DFT results

- the reaction C6H6* → cyclo[CCHCHCHCHCH]* + H* on N/Ti-terminated TiN(100): optB88-vdW//rev-vdW-DF2 (remark: not checked against measurements) energy change of the surface reaction, each species adsorbed on its own 1.07 eV
- RuF₂* + H* → RuF* + HF* step on the (0001) surface of Ru: optB88-vdW//rev-vdW-DF2 (remark: this method puts whole depositions too far uphill) energy change of the surface reaction, each species adsorbed on its own 0.38 eV
- otherwise clean Si(001)-2×1, with its top layer of Ge, reaction SiHCl2* → SiHCl* + Cl* (decomposition of an adsorbed fragment; the group's Cl moves to a surface Ge atom that is three or more bonds from its site, and its Si atom bonds to a surface Ge atom that is two bonds from its site) at the two atoms of one dimer (Ge-SiHCl2 and Ge-H), 2.36 nm² cell: r2SCAN+rVV10 (remark: not checked against measurements; a state with two lone dangling bonds may have a lower, spin-polarized form) energy of reaction 0.26 eV
- bare Pt(111), reaction MoCl5 → MoCl4* + Cl*, 1.07 nm² cell: rev-vdW-DF2//r2SCAN+rVV10 (remark: not checked against measurements; its electronic state is in doubt) ΔE_rxn (separated reactants → adsorbed products) -2.58 eV
- surface dissociation step AlI₃* + * → AlI₂* + I* on Al/Rh-terminated RhAl(110): RPBE//rev-vdW-DF2 (remark: this method puts whole depositions too far uphill; a pose with a barely broken bond is lower) energy change of the surface reaction, each species adsorbed on its own -0.51 eV
- bond scission of adsorbed SiF₂N(CH₃)₂ that gives N(CH₃)₂* and SiF₂* on Si-terminated WSi₂(112) with the tetragonal crystal structure: rev-vdW-DF2 (remark: not checked against measurements) energy change of the surface reaction, each species adsorbed on its own 0.44 eV
- Al(C₂H₅)I₂_ads → Al(C₂H₅)I_ads + I_ads on aluminum-terminated Al₃Ti(110): RPBE//rev-vdW-DF2 (remark: this method puts whole depositions too far uphill) energy change of the surface reaction, each species adsorbed on its own -0.12 eV
- ligand dissociation Co(CH₃CH(CH₂)NC(CH₃)NCH(CH₃)CH₃)* → Co* + CH₃CH(CH₂)NC(CH₃)NCH(CH₃)CH₃* on the mixed Al/Co-terminated (110) face of CoAl: rev-vdW-DF2 (remark: this method puts whole depositions too far uphill; the program warned about an electronic state) energy change of the surface reaction, each species adsorbed on its own -0.40 eV